Calculated properties

HSEsol gives tetragonal sodium barium tin telluride Na2BaSnTe4 (#121) a calculated min. direct gap of 1.14 eV, a density of 5.16 g cm⁻³ and an energy relative to competing phases of -13 meV atom⁻¹.
DFT-r2SCAN gives monoclinic cesium gadolinium indium oxide Cs2GdInO4 (#4) a calculated bandgap energy of 3.3 eV.
DFT-PBE gives orthorhombic Mo2NdSiN (#63) (remark: 4f moments left out) a net spin moment of 0.0 μ_B/atom.
DFT-HSE06 predicts that cubic thallium tantalum sulfide Tl3TaS4 (#217) has a calculated min. direct gap of 3.27 eV. In the lab, Tl3TaS4 (I-43m) shows an optical gap of 2.6 eV (optical transmittance edge).